Q: What does PBE give for hexagonal holmium manganite (#185)?
A: The second-order elastic constant C<sub>33</sub> is 314 GPa, the second-order elastic constant C<sub>44</sub> is 91.9 GPa and the second-order elastic constant C<sub>66</sub> is 56.5 GPa.

Q: What does r²SCAN0 give for beryl (Be<sub>3</sub>Al<sub>2</sub>Si<sub>6</sub>O<sub>18</sub>)?
A: The second-order elastic constant C<sub>33</sub> is 305 GPa, the second-order elastic constant C<sub>44</sub> is 69.0 GPa and the second-order elastic constant C<sub>66</sub> is 94.5 GPa.
Experimentally, it has a C33 of 265 GPa (beryl, single crystal, 298 K, sea green beryl), a C44 of 67.7 GPa (beryl) and a C66 of 91 GPa (beryl, single crystal, adiabatic).

Task: estimate the B3LYP result for half-Heusler TiNiSn (F-43m).
Answer: second-order elastic constant C<sub>33</sub> 219 GPa, second-order elastic constant C<sub>44</sub> 67.5 GPa and second-order elastic constant C<sub>66</sub> 67.5 GPa

Task: estimate the rev-vdW-DF2 result for rhombohedral Sb (R-3m).
Answer: second-order elastic constant C<sub>33</sub> 42.2 GPa, second-order elastic constant C<sub>44</sub> 33.7 GPa and second-order elastic constant C<sub>66</sub> 35.8 GPa
As measured, Sb (R-3m) has a C33 of 42.7 GPa (trigonal, single crystal, 298 K, adiabatic), a C44 of 39.6 GPa (trigonal, single crystal, 298 K) and a C66 of 34.2 GPa (single crystal, 298 K).

Q: What does revTPSS give for quicklime?
A: The second-order elastic constant C<sub>33</sub> is 221 GPa, the second-order elastic constant C<sub>44</sub> is 76.1 GPa and the second-order elastic constant C<sub>66</sub> is 76.1 GPa.
Experimentally, it has a C44 of 81 GPa (NaCl type, single crystal, 298 K, adiabatic).

Q: What does AM05 give for ZnSO<sub>4</sub>·7H<sub>2</sub>O (#19)?
A: The second-order elastic constant C<sub>33</sub> is 34.8 GPa, the second-order elastic constant C<sub>44</sub> is 11.8 GPa and the second-order elastic constant C<sub>66</sub> is 18.3 GPa.

Task: estimate the optB86b-vdW result for titanium beryllide (#139).
Answer: second-order elastic constant C<sub>33</sub> 301 GPa, second-order elastic constant C<sub>44</sub> 126 GPa and second-order elastic constant C<sub>66</sub> 116 GPa

Q: What does optB86b-vdW give for LaCOB (#8)?
A: The second-order elastic constant C<sub>33</sub> is 155 GPa, the second-order elastic constant C<sub>44</sub> is 30.7 GPa and the second-order elastic constant C<sub>66</sub> is 46.3 GPa.

Q: What does RPBE give for rocksalt ytterbium arsenide?
A: The second-order elastic constant C<sub>33</sub> is 125 GPa, the second-order elastic constant C<sub>44</sub> is 15.0 GPa and the second-order elastic constant C<sub>66</sub> is 15.0 GPa.
Experiment gives it a C44 of 47 GPa (NaCl structure, single crystal, Brillouin scattering).

Q: What does SCAN give for zinc(II) oxide?
A: The second-order elastic constant C<sub>33</sub> is 240 GPa, the second-order elastic constant C<sub>44</sub> is 40.3 GPa and the second-order elastic constant C<sub>66</sub> is 47.4 GPa.
Experimentally, it has a C33 of 210.9 GPa (zincite, single crystal, 298 K), a C44 of 44.1 GPa (zincite, single crystal, 298 K) and a C66 of 44.3 GPa (hexagonal, class 6mm).

Task: estimate the PBEsol result for chalcopyrite zinc germanium arsenide.
Answer: second-order elastic constant C<sub>33</sub> 104 GPa, second-order elastic constant C<sub>44</sub> 52.3 GPa and second-order elastic constant C<sub>66</sub> 51.6 GPa

Task: estimate the revPBE result for gold.
Answer: second-order elastic constant C<sub>33</sub> 140 GPa, second-order elastic constant C<sub>44</sub> 23.3 GPa and second-order elastic constant C<sub>66</sub> 23.3 GPa
When Au (Fm-3m) is measured, the C44 is 42 GPa (fcc, 298 K).

Task: estimate the revTPSS result for calcium hexaboride (#221).
Answer: second-order elastic constant C<sub>33</sub> 441 GPa, second-order elastic constant C<sub>44</sub> 40.8 GPa and second-order elastic constant C<sub>66</sub> 40.8 GPa

Task: estimate the SCAN result for half-Heusler ErPdSb.
Answer: second-order elastic constant C<sub>33</sub> 175 GPa, second-order elastic constant C<sub>44</sub> 58.9 GPa and second-order elastic constant C<sub>66</sub> 58.9 GPa

Q: What does BEEF-vdW give for δ-aluminium oxyhydroxide (#31)?
A: The second-order elastic constant C<sub>33</sub> is 262 GPa, the second-order elastic constant C<sub>44</sub> is 120 GPa and the second-order elastic constant C<sub>66</sub> is 108 GPa.

Task: estimate the BEEF-vdW result for α-cobalt (#194).
Answer: second-order elastic constant C<sub>33</sub> 383 GPa, second-order elastic constant C<sub>44</sub> 89.7 GPa and second-order elastic constant C<sub>66</sub> 87.2 GPa
As measured, it has a C33 of 358.1 GPa (hcp), a C44 of 75.3 GPa (hexagonal, single crystal, 298 K, adiabatic) and a C66 of 71 GPa (hexagonal, single crystal).